Computed values

formula, symmetry, method, remark, result
cubic BaPdBi, P213, r²SCAN with spin-orbit coupling, -, Fermi-surface-averaged spin splitting in r²SCAN 67 meV
tetragonal LaRu2Ga2, P4/mmm, DFT-r2SCAN, -, magnetic moment per atom 0.21 μB per atom
monoclinic LiBe2F5, P21, r²SCAN+rVV10, without LO-TO splitting, highest Γ-point phonon frequency 1032 cm⁻¹
LiBeSb, P63mc, DFT-HSE06, -, magnetic moment per atom 0.00 μB per atom